First-principles data

tetragonal Ra2PoF2 (space group I4/mmm, tetragonal)
functional: r²SCAN+rVV10
energy above hull: 0.0 meV/atom
cohesive energy: 4.71 eV/atom
density: 7.85 g/cm³
formation energy with spin-orbit coupling: -3.161 eV/atom

triclinic C10H12ClNO2 (space group P-1, triclinic)
functional: r²SCAN+rVV10
electron mass (at 15° from [1−10]): 2.8 m_e
electron mass (at 4° from [110]): 5.0 m_e
electron mass (at 2° from the normal to the ab plane): 29 m_e